Calculated properties

K2PtC2 (space group P-3m1) (-1% biaxial strain in the (0001) plane) was studied in PBE0 (remark: doubtful: it includes the strain energy of another functional's geometry), where its energy relative to the unstrained structure equals 0.794 meV atom⁻¹.
famatinite (Cu₃SbS₄) (+3% biaxial strain in the (100) plane) was studied in PET-OMat-S (machine-learned potential), where its energy relative to the unstrained structure equals 7.224 meV atom⁻¹ and its average in-plane normal stress (+ tensile, − compressive) equals 1.980 GPa.
α-CsSnBr₃ (+1% uniaxial strain along [110]) was studied in PET-OMat-S (machine-learned potential), where its energy relative to the unstrained structure equals 0.206 meV atom⁻¹ and its axial stress under uniaxial loading (tensile positive) equals 0.160 GPa.
Within GGA-PBEsol, Ge₃Si (space group Cm) (-3% biaxial strain in the (001) plane) (remark: doubtful) is found to have an energy relative to the unstrained structure of 20.70 meV atom⁻¹.
Within GGA-PBEsol, Sn2GeSi3N8 (space group Pm) (+1.2% biaxial strain in the (001) plane) is found to have an energy relative to the unstrained structure of 2.571 meV atom⁻¹ and an average in-plane normal stress (+ tensile, − compressive) of 2.880 GPa.
Within CHGNet 0.3.0 (machine-learned potential), Mn2CoAu (space group P4/mmm) (+1.8% shear strain between [110] and [001]) (remark: not the ground state) is found to have an energy relative to the unstrained structure of 0.492 meV atom⁻¹ and a shear stress σs of 0.673 GPa.
Rb₂FBr (space group P4/mbm) (+0.5% uniaxial strain along [100]) was studied in GGA-PBE, where its energy relative to the unstrained structure equals 0.066 meV atom⁻¹ and its axial stress under uniaxial loading (tensile positive) equals 0.119 GPa.
TiW₆ (space group Fmmm) (+2.4% biaxial strain in the (001) plane) was studied in PET-OMAD-S (machine-learned potential), where its energy relative to the unstrained structure equals 21.37 meV atom⁻¹ and its average in-plane normal stress (+ tensile, − compressive) equals 8.802 GPa.
Zr₂TiSiO₈ (space group I-4m2) (-2% biaxial strain in the (001) plane) was studied in MACE-MPA-0 (machine-learned potential), where its energy relative to the unstrained structure equals 10.11 meV atom⁻¹ and its average in-plane normal stress (+ tensile, − compressive) equals -6.966 GPa.
Within GGA-PBEsol, Ba₂ZrTiO₆ (space group P4/mmm) (-1.6% biaxial strain in the (100) plane) is found to have an energy relative to the unstrained structure of 8.023 meV atom⁻¹ and an average in-plane normal stress (+ tensile, − compressive) of -5.931 GPa.
Mg₄CuSe₅ (space group I4/mmm) (+0.75% biaxial strain in the (001) plane) was studied in PET-OMat-S (machine-learned potential), where its energy relative to the unstrained structure equals 0.903 meV atom⁻¹ and its average in-plane normal stress (+ tensile, − compressive) equals 0.942 GPa.
Within LDA, YScTa2O8 (space group P2) (+1.5% biaxial strain in the (001) plane, other dimensions held) is found to have an energy relative to the unstrained structure of 4.468 meV atom⁻¹ and an average in-plane normal stress (+ tensile, − compressive) of 4.007 GPa.
A 2D sheet of TlGaTe₂ (+1.5% uniaxial strain in its plane, at right angles to a shortest lattice vector, other dimensions held) was studied in GGA-PBEsol, where its energy relative to the unstrained structure equals 1.113 meV atom⁻¹ and its uniaxial stress (tension positive) equals 0.682 N/m.
Within GGA-PBEsol, a 2D sheet of BiSbSTe₂ (+1.5% biaxial strain in its plane) is found to have an energy relative to the unstrained structure of 3.423 meV atom⁻¹ and an average in-plane stress (tensile positive) of 1.208 N/m.
Mg₂SSe (space group P-4m2) (+1.6% uniaxial strain along [001]) was studied in r²SCAN+D3(BJ), where its energy relative to the unstrained structure equals 0.561 meV atom⁻¹ and its axial stress under uniaxial loading (tensile positive) equals 0.487 GPa.
Within PET-OMAD-S (machine-learned potential), a 2D sheet of InI (+1% uniaxial strain in its plane, at right angles to a shortest lattice vector, other dimensions held) is found to have an energy relative to the unstrained structure of 0.287 meV atom⁻¹ and a uniaxial stress (tension positive) of 0.159 N/m.
Within GGA-PBEsol, FeB2 (space group Pnma) (-2% biaxial strain in the (010) plane) is found to have an energy relative to the unstrained structure of 13.21 meV atom⁻¹ and an average in-plane normal stress (+ tensile, − compressive) of -15.37 GPa.
A 2D sheet of SnSe₂ (+2.4% biaxial strain in its plane) was studied in r²SCAN, where its energy relative to the unstrained structure equals 11.44 meV atom⁻¹ and its average in-plane stress (tensile positive) equals 1.822 N/m.
Within PET-MAD-S 1.6 (machine-learned potential), fluorite-type NiSi₂ (-2% uniaxial strain along [110]) is found to have an energy relative to the unstrained structure of 3.817 meV atom⁻¹ and an axial stress under uniaxial loading (tensile positive) of -4.708 GPa.
Within GGA-PBE, Co₃Ni₂Si₁₀ (space group Immm) (+3.6% shear strain between [001] and [100]) is found to have an energy relative to the unstrained structure of 2.256 meV atom⁻¹ and a shear stress σs of 1.643 GPa.
Within SevenNet-0 (machine-learned potential), HfTi₃NbN₅ (space group R3m) (-0.5% biaxial strain in the (0001) plane) is found to have an energy relative to the unstrained structure of 0.452 meV atom⁻¹ and an average in-plane normal stress (+ tensile, − compressive) of -1.389 GPa.
Within PBEsol+U, Zn₂SeTe (space group P3m1) (-1.5% biaxial strain in the (11-20) plane, other dimensions held) is found to have an energy relative to the unstrained structure of 5.202 meV atom⁻¹ and an average in-plane normal stress (+ tensile, − compressive) of -2.135 GPa.
Co5Pd (space group P-3m1) (-0.8% uniaxial strain along [1-100]) was studied in MACE-MPA-0 (machine-learned potential), where its energy relative to the unstrained structure equals 0.549 meV atom⁻¹ and its axial stress under uniaxial loading (tensile positive) equals -1.849 GPa.
Ag₂Cu₂Al (space group R3m) (+3.6% uniaxial strain along [0001]) was studied in EAM (force field), where its energy relative to the unstrained structure equals 6.365 meV atom⁻¹ and its axial stress under uniaxial loading (tensile positive) equals 3.706 GPa.